PBEsol predicts that CaPtGa (space group P63/mmc) has a ΔE_f of -0.83 eV atom⁻¹. PBE0 predicts that YSc2InN4 (space group P4mm) (+2.25% biaxial strain in the (001) plane, other dimensions held) has a calculated lowest direct bandgap of 2.221 eV. PBEsol gives AuSiAs (space group R3m) (-1.5% uniaxial strain along [11-20]) (remark: doubtful) a relative permittivity ε_r (electronic contribution, averaged over directions) of 13.99 and an orientationally averaged refractive index in the long-wavelength limit of 3.741. PET-OMat-S (machine-learned potential) predicts that Tc2As3P5 (space group P1) has a lowest optical-branch frequency at the BZ center (negative for an imaginary mode) of 103.3 cm^-1. GW (G₀W₀@r2SCAN) gives ordered Hf₀.₅Zr₀.₅RhAs (space group #160) a calculated lowest direct bandgap of 1.336 eV. r2SCAN+D3(BJ) gives I1 Se1 Y1 (space group #59) (at the lattice parameters of YSI) a calculated bandgap of 2.49 eV. r2SCAN gives Ga2 Y1 Zn1 (space group #123) an electronic DOS in a window of about ±0.2 eV centered on the Fermi energy of 0.270 states/eV per atom, a mean Fermi velocity ⟨v_F⟩ of 9.149 10⁵ m/s, an isotropically averaged Drude plasma energy of 5.807 eV, an in-plane Drude plasma frequency of 5.721 eV, a ħω_p,c of 5.976 eV and a (ρλ)_avg over directions of 14.45 10⁻¹⁶ Ω m². LDA predicts that Cu1 Ru4 Ta3 (space group #47) (under uniaxial strain of +4.5% in the [001] direction) has a calculated bandgap of 0.00 eV.